| Compound | Symmetry | System | Functional | Formation enthalpy [eV] |
|---|---|---|---|---|
| 4H-ZnS | P63mc | neutral Zn vacancy (site 2 of 2), 32-atom cell, Zn-rich | SevenNet-l3i5 (machine-learned potential) | 3.77 |